DFT results

Compound, Symmetry, Functional, Result
Rb2Ce2MgSe6, C2/m, r2SCAN+rVV10, Vzz(Rb) -4.92 ×10²¹ V/m²; asymmetry parameter of the electric field gradient at Rb 0.02; magnitude of the Rb quadrupole coupling constant 15.9 MHz; maximum rubidium nuclear quadrupole resonance (NQR) frequency 7.94 MHz; Vzz(Ce) 6.04 ×10²¹ V/m²; asymmetry parameter of the electric field gradient at Ce 0.03
Sr2MnCrO6, #123, r2SCAN+U, Vzz(Sr) 1.61 ×10²¹ V/m²; asymmetry parameter of the electric field gradient at Sr 0.01; magnitude of the Sr quadrupole coupling constant 11.9 MHz; maximum strontium nuclear quadrupole resonance (NQR) frequency 1.98 MHz; Vzz(Mn) 0.70 ×10²¹ V/m²; asymmetry parameter of the electric field gradient at Mn 0.00
SrCa2Ag, #123, DFT (r2SCAN), Vzz(Sr) -3.32 ×10²¹ V/m²; asymmetry parameter of the electric field gradient at Sr 0.00; magnitude of the Sr quadrupole coupling constant 24.5 MHz; maximum strontium nuclear quadrupole resonance (NQR) frequency 4.08 MHz; Vzz(Ca) 0.23 ×10²¹ V/m²; asymmetry parameter of the electric field gradient at Ca 0.00
Ti4NiRh3, P4/mmm, DFT (r2SCAN), Vzz(Ni) 2.13 ×10²¹ V/m²; asymmetry parameter of the electric field gradient at Ni 0.00; magnitude of the Ni quadrupole coupling constant 8.35 MHz; maximum nickel nuclear quadrupole resonance (NQR) frequency 4.17 MHz
defect stannite ZnGa2S4, -, DFT (r2SCAN), Vzz(Zn) -1.52 ×10²¹ V/m²; asymmetry parameter of the electric field gradient at Zn 0.00; magnitude of the Zn quadrupole coupling constant 4.50 MHz; maximum zinc nuclear quadrupole resonance (NQR) frequency 1.35 MHz; Vzz(Ga) 0.47 ×10²¹ V/m²; asymmetry parameter of the electric field gradient at Ga 0.00
scheelite HoCrO4, -, r2SCAN+U, Vzz(Cr) -4.27 ×10²¹ V/m²; asymmetry parameter of the electric field gradient at Cr 0.00; magnitude of the Cr quadrupole coupling constant 15.5 MHz; maximum chromium nuclear quadrupole resonance (NQR) frequency 7.74 MHz; Vzz(O) 5.25 ×10²¹ V/m²; asymmetry parameter of the electric field gradient at O 0.68
InCrBr3, #14, r2SCAN+U+rVV10, Vzz(In) -3.13 ×10²¹ V/m²; asymmetry parameter of the electric field gradient at In 0.35; magnitude of the In quadrupole coupling constant 58.4 MHz; maximum indium nuclear quadrupole resonance (NQR) frequency 9.64 MHz; Vzz(Cr) -5.71 ×10²¹ V/m²; asymmetry parameter of the electric field gradient at Cr 0.02
EuMn2As2, #164, DFT (r2SCAN), Vzz(Eu) -1.17 ×10²¹ V/m²; asymmetry parameter of the electric field gradient at Eu 0.00; magnitude of the Eu quadrupole coupling constant 25.5 MHz; maximum europium nuclear quadrupole resonance (NQR) frequency 7.66 MHz; Vzz(Mn) -1.45 ×10²¹ V/m²; asymmetry parameter of the electric field gradient at Mn 0.00
NaPuTeSe, #160, r2SCAN+rVV10, Vzz(Na) -0.053 ×10²¹ V/m²; asymmetry parameter of the electric field gradient at Na 0.33; magnitude of the Na quadrupole coupling constant 0.132 MHz; maximum sodium nuclear quadrupole resonance (NQR) frequency 0.067 MHz; Vzz(Te) 3.02 ×10²¹ V/m²; asymmetry parameter of the electric field gradient at Te 0.64
MnGa2S4, #6, DFT (r2SCAN), Vzz(Mn) 3.38 ×10²¹ V/m²; asymmetry parameter of the electric field gradient at Mn 0.50; magnitude of the Mn quadrupole coupling constant 27.0 MHz; maximum manganese nuclear quadrupole resonance (NQR) frequency 7.75 MHz
CsAcMo2O7, #123, r2SCAN+U, Vzz(Mo) 6.27 ×10²¹ V/m²; asymmetry parameter of the electric field gradient at Mo 0.00; magnitude of the Mo quadrupole coupling constant 3.33 MHz; maximum molybdenum nuclear quadrupole resonance (NQR) frequency 1.00 MHz
Sc8PdIn3, P63mc, DFT (r2SCAN), Vzz(Pd) 5.29 ×10²¹ V/m²; asymmetry parameter of the electric field gradient at Pd 0.00; magnitude of the Pd quadrupole coupling constant 84.4 MHz; maximum palladium nuclear quadrupole resonance (NQR) frequency 25.3 MHz; Vzz(In) 4.52 ×10²¹ V/m²; asymmetry parameter of the electric field gradient at In 0.71
YNi2Al, Pmmn, DFT (r2SCAN), Vzz(Y) -7.05 ×10²¹ V/m²; asymmetry parameter of the electric field gradient at Y 0.46; Vzz(Ni) 4.57 ×10²¹ V/m²; asymmetry parameter of the electric field gradient at Ni 0.25; magnitude of the Ni quadrupole coupling constant 17.9 MHz; maximum nickel nuclear quadrupole resonance (NQR) frequency 9.04 MHz
SrMgPt, P-62m, DFT (r2SCAN), Vzz(Sr) -3.13 ×10²¹ V/m²; asymmetry parameter of the electric field gradient at Sr 0.31; magnitude of the Sr quadrupole coupling constant 23.1 MHz; maximum strontium nuclear quadrupole resonance (NQR) frequency 3.82 MHz; Vzz(Mg) 0.72 ×10²¹ V/m²; asymmetry parameter of the electric field gradient at Mg 0.74
Ba4OF6, P63mc, DFT (r2SCAN), Vzz(O) 0.91 ×10²¹ V/m²; asymmetry parameter of the electric field gradient at O 0.00; magnitude of the O quadrupole coupling constant 0.563 MHz; maximum oxygen nuclear quadrupole resonance (NQR) frequency 0.169 MHz
Cs3ErSc2Te6, #12, r2SCAN+rVV10, Vzz(Sc) 0.073 ×10²¹ V/m²; asymmetry parameter of the electric field gradient at Sc 0.73; magnitude of the Sc quadrupole coupling constant 0.386 MHz; maximum scandium nuclear quadrupole resonance (NQR) frequency 0.078 MHz
CmPoBr, #129, r2SCAN+rVV10, Vzz(Po) -18.4 ×10²¹ V/m²; asymmetry parameter of the electric field gradient at Po 0.00; Vzz(Br) 12.0 ×10²¹ V/m²; asymmetry parameter of the electric field gradient at Br 0.00; magnitude of the Br quadrupole coupling constant 89.8 MHz; maximum bromine nuclear quadrupole resonance (NQR) frequency 44.9 MHz
KSnSbTe3, P21/m, r2SCAN+rVV10, Vzz(Sb) -2.78 ×10²¹ V/m²; asymmetry parameter of the electric field gradient at Sb 0.69; magnitude of the Sb quadrupole coupling constant 36.5 MHz; maximum antimony nuclear quadrupole resonance (NQR) frequency 10.2 MHz
Na6O(AsO4)I, F-43m, DFT (r2SCAN), Vzz(Na) 2.33 ×10²¹ V/m²; asymmetry parameter of the electric field gradient at Na 0.33; magnitude of the Na quadrupole coupling constant 5.87 MHz; maximum sodium nuclear quadrupole resonance (NQR) frequency 2.99 MHz; Vzz(As) 0.00 ×10²¹ V/m²; Vzz(I) 0.00 ×10²¹ V/m²
Al2SbAs, P-4m2, r2SCAN+rVV10, Vzz(Al) -0.22 ×10²¹ V/m²; asymmetry parameter of the electric field gradient at Al 0.05; magnitude of the Al quadrupole coupling constant 0.766 MHz; maximum aluminum nuclear quadrupole resonance (NQR) frequency 0.230 MHz; Vzz(Sb) 4.00 ×10²¹ V/m²; asymmetry parameter of the electric field gradient at Sb 0.00
NaTl2InI6, #146, r2SCAN+rVV10, Vzz(Na) 0.20 ×10²¹ V/m²; asymmetry parameter of the electric field gradient at Na 0.00; magnitude of the Na quadrupole coupling constant 0.506 MHz; maximum sodium nuclear quadrupole resonance (NQR) frequency 0.253 MHz; Vzz(In) 0.37 ×10²¹ V/m²; asymmetry parameter of the electric field gradient at In 0.00
Ba2RhCuN, P4/mmm, r2SCAN+rVV10, Vzz(Cu) -0.66 ×10²¹ V/m²; asymmetry parameter of the electric field gradient at Cu 0.00; magnitude of the Cu quadrupole coupling constant 3.52 MHz; maximum copper nuclear quadrupole resonance (NQR) frequency 1.76 MHz; Vzz(N) -3.79 ×10²¹ V/m²; asymmetry parameter of the electric field gradient at N 0.00
Cs3Ca2CdF9, #164, DFT (r2SCAN), Vzz(Ca) 0.00 ×10²¹ V/m²; Vzz(Cd) 0.00 ×10²¹ V/m²
HgC3NH4Cl2, #2, r2SCAN+rVV10, Vzz(N) -8.09 ×10²¹ V/m²; asymmetry parameter of the electric field gradient at N 0.44; magnitude of the N quadrupole coupling constant 4.00 MHz; maximum nitrogen nuclear quadrupole resonance (NQR) frequency 3.44 MHz